With r2SCAN+rVV10, we obtain for antipolar orthorhombic (Pbca) HfO2 (clamped to the polar phase's (101) plane at 0% biaxial strain, in its own lowest orientation) an effective coordination number of Hf of 6.9, a mean bond length of Hf of 2.136 Å, an effective coordination number of O of 3.5 and a mean bond length of O of 2.134 Å.

With r2SCAN+rVV10, we obtain for polar orthorhombic (Pca21) Hf0.5Zr0.5O2 (-1% biaxial strain relative to the polar phase's (001) plane, lowest-energy orientation for this phase, one Hf16Zr16O64 SQS cell) an effective coordination number of Hf of 6.8, a mean bond length of Hf of 2.126 Å, an effective coordination number of Zr of 6.8, a mean bond length of Zr of 2.137 Å, an effective coordination number of O of 3.4 and a mean bond length of O of 2.130 Å.